| Compound | Space group | System | experiment | Functional | Remark | Highest phonon wavenumber at q = 0 (without LO–TO splitting) [cm-1] |
|---|---|---|---|---|---|---|
| trigonal Mo2HfO8 | No. 164 | - | - | HSE06+D3 | without LO-TO splitting | 1054 |
| tetragonal KScF4 | No. 123 | - | - | DFT (PBEsol) | without LO-TO splitting | 453 |
| cubic NbO | No. 221 | +3% isotropic strain within the (110) plane | - | HSE06 hybrid DFT | without LO-TO splitting | 484 |
| orthorhombic Ru3CN2 | No. 38 | - | - | r2SCAN meta-GGA | without LO-TO splitting | 677 |
| monoclinic CdN6 | No. 5 | +2.4% [100] uniaxial strain | - | DFT (PBEsol) | without LO-TO splitting | 2171 |
| orthorhombic AuK3Rb2O2Te | No. 25 | at the lattice parameters of Rb2K3AgO2Te | - | DFT (PBEsol) | without LO-TO splitting | 584 |
| tetragonal ordered Cs1.5Rb0.5S | No. 115 | under 1.5 GPa | - | DFT (PBEsol) | without LO-TO splitting | 195 |
| orthorhombic CaO3 | No. 41 | +0.5% isotropic strain within the (001) plane | - | r2SCAN meta-GGA | without LO-TO splitting | 929 |
| Gd2Si2O7 | C2/m | at 5 GPa | - | PET-OMat-S (machine-learned potential) | without LO-TO splitting | 1059 |
| tetragonal CuTaTi | No. 129 | under 6 GPa | - | HISS | without LO-TO splitting | 275 |
| Li6YLuSb4 | C2/m | - | - | PET-OMAD-S (machine-learned potential) | without LO-TO splitting | 404 |
| rhombohedral B5N2As3 | No. 160 | - | - | SevenNet-0 (machine-learned potential) | doubtful: it relaxed to a cell whose proportions differ from the given one's by over 8%; without LO-TO splitting | 1076 |
| cubic Ba3GeO5 | No. 215 | - | - | HSE12 | without LO-TO splitting | 771 |
| triclinic CuSeO3 | No. 2 | under 8 GPa | - | CHGNet 0.3.0+D3(BJ) (machine-learned potential) | not the ground state; without LO-TO splitting | 792 |
| rhombohedral In4NAs3 | No. 160 | -2.4% isotropic strain within the (0001) plane | - | r2SCAN meta-GGA | without LO-TO splitting | 500 |
| α-BeO | - | -1% [1-100] uniaxial strain | unstrained BeO (bromellite, P63mc): highest zone-centre phonon 1097 cm⁻¹ (Raman) | DFT (PBEsol) | without LO-TO splitting | 876 |
| YP5 | P21/m | +0.8% uniaxial strain along [010] | - | HSE06 hybrid DFT | without LO-TO splitting | 519 |
| rhombohedral ordered Mg0.4Cd0.4Zn0.2Te | No. 160 | - | - | HSE06 hybrid DFT | without LO-TO splitting | 279 |
| hexagonal Sn2Al3RuZr3 | No. 189 | - | - | MACE-MPA-0 (machine-learned potential) | without LO-TO splitting | 325 |
| trigonal ZrHf3CN3 | No. 156 | - | - | PET-OMat-S (machine-learned potential) | without LO-TO splitting | 674 |
| MgSnF6 | Fm-3m | - | - | DFT (PBEsol) | without LO-TO splitting | 644 |
| rhombohedral ordered SbP0.5As1.5Al | No. 160 | - | - | SevenNet-0 (machine-learned potential) | without LO-TO splitting | 305 |
| hexagonal In5Sr | No. 191 | strained +3.38% in shear between [11-20] and [0001] | - | PET-MAD-S 1.6 (machine-learned potential) | without LO-TO splitting | 134 |
| rhombohedral YCsSe2 | No. 166 | at the lattice parameters of CsLaSe2 | - | DFT (PBEsol) | without LO-TO splitting | 176 |